1. In$_{2}$O$_{3}$ in the amorphous phase, 12 O atoms (those within 4 Å of the defect) at interstitial H (charge -1; as H on metal; nearest metals In at 1.9 Å, In at 2.0 Å, In at 2.8 Å, In at 3.0 Å and In at 3.3 Å): DFT-r2SCAN (remark: not checked against measurements; a learned potential made the glass; usually not the lowest form at this charge; without the cell's charged background, about 0.2 eV higher per unit of positive charge) mean initial-state O 1s binding-energy shift (relative to the same atoms without the defect) -0.12 eV
2. Ga$_{2}$O$_{3}$ in the amorphous phase, 14 O atoms (those within 4 Å of the defect) at interstitial H (charge -1; as H on metal; nearest metals Ga at 1.7 Å, Ga at 1.8 Å, Ga at 2.6 Å, Ga at 2.9 Å and Ga at 3.2 Å): DFT-r2SCAN (remark: not checked against measurements; a learned potential made the glass; usually not the lowest form at this charge; without the cell's charged background, about 0.2 eV higher per unit of positive charge) mean initial-state O 1s binding-energy shift (relative to the same atoms without the defect) -0.49 eV
3. amorphous 1:3:2 indium-gallium-zinc oxide, 15 O atoms (those within 4 Å of the defect) at an O vacancy holding one H (charge -1; as H on metal; the missing O was bonded to 2 Ga and 1 Zn; nearest metals Ga at 1.5 Å, Ga at 1.7 Å, Zn at 2.3 Å, Ga at 3.2 Å and Ga at 3.3 Å): DFT-r2SCAN (remark: not checked against measurements; a learned potential made the glass; metals trap two of the electrons, and in HSE06 such forms are almost never as stable as charge +1; without the cell's charged background, about 0.2 eV higher per unit of positive charge) mean initial-state O 1s binding-energy shift (relative to the same atoms without the defect) -0.08 eV
4. a-Ga-Zn-O (cation ratio Ga:Zn = 1:1), 12 O atoms (those within 4 Å of the defect) at an O vacancy holding one H (charge -1; as H on metal; the missing O was bonded to 2 Ga and 1 Zn; nearest metals Ga at 1.9 Å, Zn at 2.1 Å, Ga at 2.6 Å, Zn at 3.0 Å and Zn at 3.1 Å): DFT-r2SCAN (remark: not checked against measurements; a learned potential made the glass; metals trap two of the electrons; without the cell's charged background, about 0.2 eV higher per unit of positive charge) mean initial-state O 1s binding-energy shift (relative to the same atoms without the defect) -0.16 eV
5. a-In-Zn-O (cation ratio In:Zn = 1:3), 11 O atoms (those within 4 Å of the defect) at interstitial H (charge -1; as H on metal; nearest metals Zn at 1.6 Å, In at 1.9 Å, Zn at 2.4 Å, Zn at 3.1 Å and Zn at 3.4 Å): DFT-r2SCAN (remark: not checked against measurements; a learned potential made the glass; usually not the lowest form at this charge; without the cell's charged background, about 0.2 eV higher per unit of positive charge) mean initial-state O 1s binding-energy shift (relative to the same atoms without the defect) 0.00 eV
6. amorphous 5:1:3 indium-gallium-zinc oxide, 10 O atoms (those within 4 Å of the defect) at interstitial H (charge -1; as H on metal; nearest metals In at 2.0 Å, In at 2.0 Å, Zn at 2.6 Å, Zn at 3.0 Å and Ga at 3.2 Å): DFT-r2SCAN (remark: not checked against measurements; a learned potential made the glass; usually not the lowest form at this charge; without the cell's charged background, about 0.2 eV higher per unit of positive charge) mean initial-state O 1s binding-energy shift (relative to the same atoms without the defect) -0.09 eV
7. amorphous In-Ga-Zn oxide (In:Ga:Zn = 3:2:1), 12 O atoms (those within 4 Å of the defect) at an O vacancy holding one H (charge +1; as H on metal; the missing O was bonded to 2 In and 2 Ga; nearest metals Ga at 1.8 Å, Ga at 2.1 Å, In at 2.5 Å, In at 2.6 Å and In at 3.6 Å): DFT-r2SCAN (remark: not checked against measurements; a learned potential made the glass; without the cell's charged background, about 0.2 eV higher per unit of positive charge) mean initial-state O 1s binding-energy shift (relative to the same atoms without the defect) 0.13 eV
8. a-Ga-Zn-O (cation ratio Ga:Zn = 1:2), 13 O atoms (those within 4 Å of the defect) at an O vacancy (charge 0; the missing O was bonded to 4 Zn; nearest metals Zn at 1.7 Å, Zn at 1.8 Å, Zn at 2.0 Å, Zn at 3.1 Å and Zn at 3.3 Å): DFT-r2SCAN (remark: not checked against measurements; a learned potential made the glass) mean initial-state O 1s binding-energy shift (relative to the same atoms without the defect) -0.05 eV
9. amorphous In-Zn oxide (In:Zn = 1:2), 11 non-hydroxyl O atoms (those within 4 Å of the defect) at interstitial H (charge -1; as a hydroxyl; nearest metals Zn at 2.2 Å, Zn at 2.4 Å, Zn at 2.5 Å, Zn at 2.5 Å and Zn at 2.6 Å): DFT-r2SCAN (remark: not checked against measurements; a learned potential made the glass; it may ionize in a larger cell; metals trap two of the electrons, and in HSE06 such forms are almost never as stable as charge +1; includes a lasting rearrangement of the glass; without the cell's charged background, about 0.2 eV higher per unit of positive charge) mean initial-state O 1s binding-energy shift (relative to the same atoms without the defect) 0.11 eV
10. a-Ga-Zn-O (cation ratio Ga:Zn = 2:1), 11 O atoms (those within 4 Å of the defect) at an O vacancy (charge +2; the missing O was bonded to 3 Ga; nearest metals Ga at 2.0 Å, Ga at 2.5 Å, Ga at 3.1 Å, Ga at 3.5 Å and Ga at 3.5 Å): DFT-r2SCAN (remark: not checked against measurements; a learned potential made the glass; without the cell's charged background, about 0.2 eV higher per unit of positive charge) mean initial-state O 1s binding-energy shift (relative to the same atoms without the defect) -0.06 eV
11. amorphous 1:3:6 indium-gallium-zinc oxide, 11 non-hydroxyl O atoms (those within 4 Å of the defect) at interstitial H (charge -1; as a hydroxyl; nearest metals Zn at 2.5 Å, Ga at 2.5 Å, Zn at 2.5 Å, Ga at 2.7 Å and Zn at 3.0 Å): DFT-r2SCAN (remark: not checked against measurements; a learned potential made the glass; metals trap two of the electrons, and in HSE06 such forms are almost never as stable as charge +1; includes a lasting rearrangement of the glass; without the cell's charged background, about 0.2 eV higher per unit of positive charge) mean initial-state O 1s binding-energy shift (relative to the same atoms without the defect) -0.04 eV
12. amorphous In-Ga oxide (In:Ga = 1:2), 108 O atoms, defect-free, quenched sample 4: DFT-r2SCAN (remark: not checked against measurements; a learned potential made the glass) mean initial-state O 1s binding-energy shift (of the 29 bonded to 3 Ga, relative to the mean of all) 0.16 eV, mean initial-state O 1s binding-energy shift (of the 15 bonded to 2 In and 1 Ga, relative to the mean of all) -0.12 eV, mean initial-state O 1s binding-energy shift (of the 14 bonded to 2 In and 2 Ga, relative to the mean of all) 0.12 eV, mean initial-state O 1s binding-energy shift (of the 7 bonded to 3 In and 1 Ga, relative to the mean of all) 0.13 eV, mean initial-state O 1s binding-energy shift (of the 33 bonded to 1 In and 2 Ga, relative to the mean of all) -0.07 eV, mean initial-state O 1s binding-energy shift (of the 4 bonded to 1 In and 3 Ga, relative to the mean of all) -0.12 eV